## KAlRu<sub>2</sub>O<sub>6</sub> in Imm2, orthorhombic, +0.5% (001) biaxial strain
DFT (PBEsol) results
energy difference ΔE with respect to the unstrained lattice: 0.416 meV atom⁻¹
mean in-plane stress (negative in compression): 1.439 GPa

## ScInN<sub>2</sub> in C2/m, monoclinic, +1.5% (001) biaxial strain
DFT (PBEsol) results
energy difference ΔE with respect to the unstrained lattice: 5.341 meV atom⁻¹
mean in-plane stress (negative in compression): 4.798 GPa

## GaAl7 in Cmmm, -2% uniaxial strain along [010]
DFT (PBEsol) results
remark: doubtful: the k-mesh, or the interpolation on it, may be too coarse
energy difference ΔE with respect to the unstrained lattice: 1.776 meV atom⁻¹
applied uniaxial stress (σ > 0 for tension): -1.899 GPa

## TaAs2 in C2/m, +1.6% biaxial strain in the (010) plane
PW91 results
energy difference ΔE with respect to the unstrained lattice: 8.787 meV atom⁻¹
mean in-plane stress (negative in compression): 4.587 GPa

## magnesium germanium nitride in P3m1, trigonal, +3% (0001) biaxial strain
PET-OMAD-S (machine-learned potential) results
energy difference ΔE with respect to the unstrained lattice: 18.70 meV atom⁻¹
mean in-plane stress (negative in compression): 7.858 GPa

## h-BN in P63/mmc, -0.75% biaxial strain in the (0001) plane
DFT-LDA results
energy difference ΔE with respect to the unstrained lattice: 4.081 meV atom⁻¹
mean in-plane stress (negative in compression): -9.064 GPa

## Ir<sub>2</sub>Au<sub>2</sub>Ga<sub>3</sub>Al<sub>3</sub> in Pm, monoclinic, +1.6% uniaxial deformation along [001], cell otherwise fixed
PET-MAD-S 1.6 (machine-learned potential) results
energy difference ΔE with respect to the unstrained lattice: 2.805 meV atom⁻¹
applied uniaxial stress (σ > 0 for tension): 3.360 GPa

## alpha-caustic soda, +4.5% biaxial (001) strain at constant perpendicular cell length
DFT (PBEsol) results
energy difference ΔE with respect to the unstrained lattice: 7.766 meV atom⁻¹
mean in-plane stress (negative in compression): 2.531 GPa

## Ti3MoSi3Ge in Pm, +2% biaxial strain in the (001) plane
PET-MAD-S 1.6 (machine-learned potential) results
energy difference ΔE with respect to the unstrained lattice: 7.171 meV atom⁻¹
mean in-plane stress (negative in compression): 3.668 GPa

## InGaS<sub>2</sub>, 2D sheet, in-plane strain: -0.5%, biaxial
DFT (PBEsol) results
energy difference ΔE with respect to the unstrained lattice: 0.618 meV atom⁻¹
mean in-plane stress (σ<sub>xx</sub> + σ<sub>yy</sub>)/2 (negative in compression): -0.478 N/m

## K<sub>2</sub>BaSi<sub>4</sub> in Ima2, orthorhombic, +1.5% biaxial (001) strain at constant perpendicular cell length
DFT (PBE) results
energy difference ΔE with respect to the unstrained lattice: 1.919 meV atom⁻¹
mean in-plane stress (negative in compression): 0.632 GPa

## LuScSi2O7 in C2, -3% biaxial strain in the (001) plane
MACE-MPA-0 (machine-learned potential) results
energy difference ΔE with respect to the unstrained lattice: 16.39 meV atom⁻¹
mean in-plane stress (negative in compression): -7.260 GPa

## magnesium metagermanate in C2/m, monoclinic, -2% (001) biaxial strain
MACE-MPA-0 (machine-learned potential) results
energy difference ΔE with respect to the unstrained lattice: 7.566 meV atom⁻¹
mean in-plane stress (negative in compression): -5.531 GPa

## LaZn<sub>5</sub> in P6/mmm, hexagonal, -1.6% (0001) biaxial strain
DFT (PBEsol) results
remark: doubtful
energy difference ΔE with respect to the unstrained lattice: 4.964 meV atom⁻¹

## Co<sub>2</sub>InSb in P2<sub>1</sub>, monoclinic, uniaxial [001] strain of +1.5%
r2SCAN meta-GGA results
energy difference ΔE with respect to the unstrained lattice: 1.166 meV atom⁻¹
applied uniaxial stress (σ > 0 for tension): 1.675 GPa

## Fe<sub>2</sub>Co<sub>2</sub>Ni in I4mm, tetragonal, shear strain of +1.2% between the [110] and [001] directions
MACE-MPA-0 (machine-learned potential) results
energy difference ΔE with respect to the unstrained lattice: 0.680 meV atom⁻¹
shearing stress: 1.568 GPa

## TiGeSi in C2/c, monoclinic, uniaxial [001] strain of +2%
MACE-MPA-0 (machine-learned potential) results
energy difference ΔE with respect to the unstrained lattice: 4.977 meV atom⁻¹
applied uniaxial stress (σ > 0 for tension): 5.235 GPa

## Co<sub>4</sub>SiGe<sub>3</sub> in R3, rhombohedral, +3% biaxial (0001) strain at constant perpendicular cell length
PET-OMat-S (machine-learned potential) results
energy difference ΔE with respect to the unstrained lattice: 23.41 meV atom⁻¹
mean in-plane stress (negative in compression): 9.534 GPa

## CsLuS<sub>2</sub> in P6<sub>3</sub>/mmc, hexagonal, +3% biaxial (0001) strain at constant perpendicular cell length
PET-OMAD-S+D3(BJ) (machine-learned potential) results
energy difference ΔE with respect to the unstrained lattice: 13.18 meV atom⁻¹
mean in-plane stress (negative in compression): 2.633 GPa

## BaSrZr<sub>2</sub>O<sub>6</sub> in P4/mmm, tetragonal, -3% (001) biaxial strain
rigid-ion Morse (force field) results
energy difference ΔE with respect to the unstrained lattice: 40.44 meV atom⁻¹
mean in-plane stress (negative in compression): -16.06 GPa

## CoNi<sub>2</sub>Si<sub>6</sub> in Immm, orthorhombic, -2.4% (001) biaxial strain
MACE-MPA-0 (machine-learned potential) results
energy difference ΔE with respect to the unstrained lattice: 15.08 meV atom⁻¹
mean in-plane stress (negative in compression): -7.968 GPa

## Cs2SnGeBr3Cl3 in Pmmm, +3% biaxial strain in the (001) plane
PET-OMAD-S+D3(BJ) (machine-learned potential) results
energy difference ΔE with respect to the unstrained lattice: 10.95 meV atom⁻¹
mean in-plane stress (negative in compression): 1.706 GPa

## Al2GaInO6 in R3, +1.6% biaxial strain parallel to (0001)
PET-OMat-S (machine-learned potential) results
energy difference ΔE with respect to the unstrained lattice: 6.970 meV atom⁻¹
mean in-plane stress (negative in compression): 6.781 GPa

## In<sub>4</sub>SbAs<sub>3</sub> in P3m1, trigonal, +0.8% (0001) biaxial strain
DFT (PBE) results
energy difference ΔE with respect to the unstrained lattice: 1.150 meV atom⁻¹
mean in-plane stress (negative in compression): 0.716 GPa

## HfWO<sub>4</sub> in Pc, monoclinic, +1% (001) biaxial strain
MACE-MPA-0 (machine-learned potential) results
energy difference ΔE with respect to the unstrained lattice: 1.994 meV atom⁻¹
mean in-plane stress (negative in compression): 2.777 GPa

## NiAl<sub>7</sub> in C2/m, monoclinic, -1.5% (001) biaxial strain
DFT (PBEsol) results
energy difference ΔE with respect to the unstrained lattice: 3.893 meV atom⁻¹
mean in-plane stress (negative in compression): -3.016 GPa

## θ-CuGa2 in P4/mmm, -2.25% biaxial strain in the (001) plane
DFT (PBEsol) results
remark: doubtful
energy difference ΔE with respect to the unstrained lattice: 8.380 meV atom⁻¹

## WMoO<sub>6</sub>, 2D sheet, in-plane strain: +1.5%, biaxial
RPBE results
energy difference ΔE with respect to the unstrained lattice: 5.952 meV atom⁻¹
mean in-plane stress (σ<sub>xx</sub> + σ<sub>yy</sub>)/2 (negative in compression): 3.592 N/m

## scandium orthoaluminate perovskite in Pnma, orthorhombic, -0.75% (010) biaxial strain
PET-OMat-S (machine-learned potential) results
energy difference ΔE with respect to the unstrained lattice: 1.350 meV atom⁻¹
mean in-plane stress (negative in compression): -3.068 GPa

## Ba2Bi2O2Se3 in C2/m, +0.75% uniaxial strain along [010]
PET-MAD-S 1.6 (machine-learned potential) results
energy difference ΔE with respect to the unstrained lattice: 0.311 meV atom⁻¹
applied uniaxial stress (σ > 0 for tension): 0.486 GPa

## CuZn<sub>2</sub>ScSe<sub>4</sub> in I-42m, tetragonal, -2% (001) biaxial strain
PET-OMAD-S (machine-learned potential) results
energy difference ΔE with respect to the unstrained lattice: 3.019 meV atom⁻¹
mean in-plane stress (negative in compression): -1.065 GPa

## Ti2Nb5 in C2/m, +2% biaxial strain in the (001) plane, other dimensions held
MACE-MPA-0 (machine-learned potential) results
energy difference ΔE with respect to the unstrained lattice: 12.44 meV atom⁻¹
mean in-plane stress (negative in compression): 5.286 GPa